First-principles data

[r²SCAN] PdNiGe (space group #129): cell parameter a = 3.613 Å, unit cell dimension c = 6.212 Å, ρ = 9.739 g/cm3, average distance from each atom to its closest neighbor = 2.392 Å, average distance d_avg from Ni to the 8 nearest atoms = 2.456 Å [experimental value: a = 3.595, c = 6.272 Å (PbFCl type, X-ray diffraction), density = 9.74 g/cm³ (PbFCl type, X-ray density, X-ray diffraction)]
[HSE] HfZn3Al2Ga (space group C2/m): N(E) within ~0.4 eV of EF = 0.240 states/eV per atom, shear modulus (VRH average) = 54.50 GPa, Hill-averaged Young's modulus = 134.1 GPa, highest Gamma-point phonon wavenumber of the calculated cell = 357.7 1/cm, mixing enthalpy with respect to R-3m HfZn3Ga3 and R-3m HfZn3Al3 = -4.084 meV atom⁻¹, ν_VRH = 0.230
[HSE06+D3] La2SnI2 (space group #164), sheet, 2-layer stack: E_vac − E_CBM = 4.16 eV
[r²SCAN] La4MnOSe6 (space group P63mc): maximum local spin moment = 4.390 μB
[optPBE-vdW] LaYGa2(110) surface (space group #123), d_slab = 15.3 Å: WF = 3.42 eV
[rSCAN] HfRhSi (space group #62): N(E) within ~0.4 eV of EF = 0.582 states/eV per atom
[r²SCAN] Hf6ZrTiN2 (space group #225): ρ = 11.46 g/cm3, average distance from each atom to its closest neighbor = 2.424 Å, cell parameter a = 8.953 Å, average distance d_avg from Zr to the 12 nearest atoms = 3.166 Å, average distance d_avg from Ti to the 12 nearest atoms = 3.166 Å
[GGA-PBEsol] Ti3Ru3Ni2Al2 (space group #38): theoretical bandgap energy = 0.00 eV
[HSE] TaWMo2C4(11-20) surface (space group #156), d_slab = 7.3 Å: theoretical bandgap energy = 0.00 eV
[r2SCAN+D4] InGaAl4P6 (space group #156), neutral In_{P} defect (site 5 of 6), supercell size: 36 atoms (remark: doubtful: the moment doesn't fit the electron count, so bands are partly filled on this k-mesh): net spin magnetization integrated over the cell = 1.75 μB, maximum local spin moment = 0.243 μB
[PET-OMat-S+D3(BJ) (machine-learned potential)] Mg2CdZn2O5 (space group R-3m), neutral H interstitial, 40-atom cell, from the pure elements: E_f = 1.58 eV
[HSE] ZnSiO3(010) surface (space group #30), d_slab = 3.6 Å: E_vac − E_CBM = 3.15 eV